Computed values

compound & space group & system & theory & remark & result \\
\hline
Li$_{6}$O$_{4}$Zn & P4$_{2}$/nmc & temperature: 300 K & DFT-r2SCAN & - & phonon thermal conductivity 5.8 W/m-K; κ$_{lat}$ without phonon-isotope scattering 6.0 W/m-K; κ$_{ph}$ with boundary scattering for 100 nm grains 4.3 W/m-K; phonon thermal diffusivity 1.7 mm²/s; C$_{V}$ 3.38 MJ/(m³ K); heat-capacity-weighted mean anharmonic linewidth relative to frequency (%) 2.7 \\
NbO-type NW & - & - & DFT-r2SCAN & - & plasma frequency 5.5 eV; Fermi-surface rms of the electron group velocity 0.72 ×10⁶ m/s; logarithmic average phonon frequency ω$_{log}$ 20 meV; Allen–Dynes root-mean-square phonon frequency ω$_{2}$ 31 meV; Eliashberg function moment 2∫ω α²F(ω) dω 530 meV²; phonon energy at 50% of the integrated e-ph coupling strength λ 18 meV \\
I$_{2}$MgO$_{6}$ & P2$_{1}$ & mobile holes (h⁺) & r2SCAN+SOC & The holes are so heavy that they may hop rather than move in bands, which the calculation assumes & S (900 K, doping 1e+18 cm⁻³) 860 μV K⁻¹; S (900 K, doping 1e+19 cm⁻³) 662 μV K⁻¹; S (900 K, doping 1e+20 cm⁻³) 464 μV K⁻¹; S (900 K, doping 1e+21 cm⁻³) 267 μV K⁻¹ \\
SrSnSeS & Pmm2 & - & r2SCAN+rVV10 & has imaginary modes; without LO-TO splitting & highest optical phonon frequency at Γ 215 cm⁻¹ \\
BiCu2O2(PO4) & Pnma & at 600 K & DFT-r2SCAN & - & frequency at 50% cumulative lattice thermal conductivity 64 cm⁻¹; frequency at 90% cumulative lattice thermal conductivity 452 cm⁻¹ \\
Cr$_{3}$Cu$_{2}$HfS$_{8}$ & Pmna & temperature: 600 K & DFT-r2SCAN & - & phonon frequency below which 50% of the heat is carried for a grain size of 100 nm 47 cm⁻¹; phonon frequency below which 90% of the heat is carried for a grain size of 100 nm 143 cm⁻¹ \\
Nb$_{2}$NiRuSn$_{2}$ & I$\bar{4}$2d & - & r2SCAN+SOC & The undoped crystal's own electrons and holes change the coefficient by 10 μV/K or more up to 10¹⁹ per cm³ at 600 K and up to 10²⁰ at 900 K, and the second set's often at heavier doping and lower temperature too. Those values, of which some even have their sign reversed, hang on the gap, and on giving electrons and holes the same relaxation time. HSE06 gives these bands a gap of 0.58 eV & intrinsic S$_{aa}$(300 K) 62 μV K⁻¹; intrinsic S$_{aa}$(600 K) -16 μV K⁻¹; intrinsic S$_{aa}$(900 K) -63 μV K⁻¹; Seebeck tensor component S$_{cc}$ at 300 K without doping 177 μV K⁻¹; Seebeck tensor component S$_{cc}$ at 600 K without doping 73 μV K⁻¹; Seebeck tensor component S$_{cc}$ at 900 K without doping 7 μV K⁻¹ \\
BeCdTe$_{2}$ & I$\bar{4}$2d & - & r2SCAN+rVV10 & - & root-mean-square displacement of cadmium along the c axis at 298 K 0.135 Å; r.m.s. amplitude of thermal vibration of Cd transverse to the c-axis at T = 298 K 0.123 Å; root-mean-square displacement of beryllium along the c axis at 298 K 0.113 Å; r.m.s. amplitude of thermal vibration of Be transverse to the c-axis at T = 298 K 0.115 Å; root-mean-square displacement of tellurium along the c axis at 298 K 0.105 Å; r.m.s. amplitude of thermal vibration of Te transverse to the c-axis at T = 298 K 0.101 Å \\
ordered Mg$_{0.8}$Cd$_{0.2}$S & I$\bar{4}$m2 & mobile holes (h⁺) & r2SCAN+SOC & - & S (300 K, doping 1e+18 cm⁻³) 671 μV K⁻¹; S (300 K, doping 1e+19 cm⁻³) 473 μV K⁻¹; S (300 K, doping 1e+20 cm⁻³) 278 μV K⁻¹; S (300 K, doping 1e+21 cm⁻³) 95 μV K⁻¹ \\
BiNi$_{2}$O$_{6}$Y & R3 & temperature: 300 K & r2SCAN+U & - & lattice thermal conductivity (κ$_{l}$) along [100] 8.4 W/m-K; lattice thermal conductivity along the b axis 8.4 W/m-K; lattice thermal conductivity κ$_{l}$ in the c direction 8.2 W/m-K \\
KVO2(SO4) & P212121 & - & DFT-r2SCAN & - & max. EO coefficient r$_{ij}$ 0.54 pm/V; max. electro-optic FOM (n³r) 3.10 pm/V; largest electro-optic n³r normalised to the permittivity along the field 0.44 pm/V \\
LaO$_{4}$V & I4$_{1}$/a & - & DFT-r2SCAN & - & highest infrared-active longitudinal optical mode frequency 913 cm⁻¹ \\
Sr4MnTiO8 & Cmmm & at 600 K & r2SCAN+U & - & force from third-order IFCs as % of that from second-order IFCs at classical thermal displacements 18; % of heat-carrying phonon scattering from 4ph processes 12; percent of lattice heat conduction due to interband phonon tunneling 16 \\
LaO$_{3}$Y & P2$_{1}$/m & - & DFT-r2SCAN & - & average on-site force constant of La 196 N/m; average on-site force constant of Y 295 N/m; average on-site force constant of O 148 N/m \\
BCaNi$_{4}$ & P6/mmm & - & DFT-r2SCAN & - & 1D u$_{rms}$(Ca) at 298 K 0.087 Å; 1D u$_{rms}$(Ni) at 298 K 0.084 Å; 1D u$_{rms}$(B) at 298 K 0.078 Å \\
O$_{4}$PtS & P4$_{2}$/m & n-type conduction & HSE06+SOC & The electrons are so heavy that they may hop rather than move in bands, which the calculation assumes & S (300 K, doping 1e+18 cm⁻³) -755 μV K⁻¹; S (300 K, doping 1e+19 cm⁻³) -556 μV K⁻¹; S (300 K, doping 1e+20 cm⁻³) -359 μV K⁻¹; S (300 K, doping 1e+21 cm⁻³) -170 μV K⁻¹ \\